Calculated properties

NbSe<sub>2</sub>IBr [P-1], tellurium-on-iodine substitution (TeI), substitution level 1/6
functional: MACE-MPA-0 (machine-learned potential)
remark: doubtful: it includes the strain energy of another functional's geometry
substitution energy: 0.8 eV

Rh<sub>2</sub>AgSe<sub>4</sub> [I4<sub>1</sub>/amd], iodine-on-selenium substitution (ISe), substitution level 1/16
functional: DFT (r2SCAN)
substitution energy: 0.2 eV

CsK2Br3 [P-3m1], Se substituting for Br (next to 6 K), 1 in 12
functional: PET-OMat-S (machine-learned potential)
substitution energy: 2.8 eV

Mo<sub>4</sub>Ni<sub>3</sub> [Cmmm], iron-on-molybdenum substitution (FeMo) (15-fold site), substitution level 1/16
functional: DFT (LDA)
remark: doubtful: it includes the strain energy of another functional's geometry
substitution energy: 0.6 eV

Zn3Ta2O8 [C2/c], Sb substituting for Zn (site 2 of 2), 1 in 6
functional: DFT (r2SCAN)
remark: doubtful: two programs disagree under PBEsol
substitution energy: 3.7 eV

Ti3FeN [Cmcm], P substituting for N, 1 in 6
functional: DFT (r2SCAN)
substitution energy: 3.1 eV

Cu<sub>2</sub>InAlS<sub>3</sub>Se [P1], mercury-on-copper substitution (HgCu) (site 1 of 2), substitution level 1/8
functional: DFT (LDA)
remark: doubtful: it includes the strain energy of another functional's geometry
substitution energy: 1.7 eV

AlN [F-43m], Na substituting for Al, 1 in 27
functional: optB88-vdW
remark: doubtful: it includes the strain energy of another functional's geometry
substitution energy: 7.0 eV